## BiGa3In3Li [P4mm]
DFT (PBEsol) results
density of states within about 0.2 eV of the Fermi energy: 0.415 states/eV per atom

## Cu3Pt [Pm-3m]
r2SCAN meta-GGA results
density of states within about 0.2 eV of the Fermi energy: 0.405 states/eV per atom
Fermi velocity averaged over the Fermi surface: 6.410 10⁵ m/s
arithmetic mean of the Voigt and Reuss shear moduli: 61.79 GPa
Young's modulus E in the Hill approximation: 167.3 GPa
C11: 236.4 GPa
C12: 168.7 GPa

## hexagonal NiSe [P63/mmc], +2% biaxial strain in the (0001) plane
DFT (PBE) results
density of states within about 0.2 eV of the Fermi energy: 0.768 states/eV per atom
strain energy: 7.334 meV/atom
mean biaxial stress (tension positive): 3.718 GPa

## AgIn4 [C2/m]
DFT (PBEsol) results
density of states within about 0.2 eV of the Fermi energy: 0.395 states/eV per atom

## Ca2GeHg3 [R-3m], +3% uniaxial strain along [11-20]
DFT (PBE) results
density of states within about 0.2 eV of the Fermi energy: 0.498 states/eV per atom
strain energy: 2.600 meV/atom
applied uniaxial stress (σ > 0 for tension): 1.033 GPa

## TiIn [Pm-3m]
DFT (PBE) results
density of states within about 0.2 eV of the Fermi energy: 1.458 states/eV per atom
Fermi velocity averaged over the Fermi surface: 2.361 10⁵ m/s
spin polarisation near the Fermi level: 5.74 %
maximum local spin moment: 0.292 Bohr magnetons
energy per atom referenced to the CuPt-type structure: -5.39 meV/atom

## Al2Co4NbTi [R-3m]
DFT (PBEsol) results
density of states within about 0.2 eV of the Fermi energy: 0.489 states/eV per atom
spin polarisation near the Fermi level: 77.74 %
maximum local spin moment: 0.867 Bohr magnetons

## Al2CuNi [Imm2], +0.5% uniaxial strain along [001]
DFT (PBEsol) results
density of states within about 0.2 eV of the Fermi energy: 0.380 states/eV per atom
Fermi velocity averaged over the Fermi surface: 6.690 10⁵ m/s
strain energy: 0.075 meV/atom

## MoTaS3Se [P3m1]
DFT (PBEsol) results
density of states within about 0.2 eV of the Fermi energy: 0.405 states/eV per atom

## calcium copper oxychloride [I4/mmm]
r2SCAN meta-GGA results
density of states within about 0.2 eV of the Fermi energy: 0.116 states/eV per atom

## NbTaCSi [P4/mmm]
DFT (PBE) results
density of states within about 0.2 eV of the Fermi energy: 0.515 states/eV per atom
Fermi velocity averaged over the Fermi surface: 5.984 10⁵ m/s

## Ge2IrPt [Pmn21]
PBEsol+SOC results
density of states within about 0.2 eV of the Fermi energy: 0.162 states/eV per atom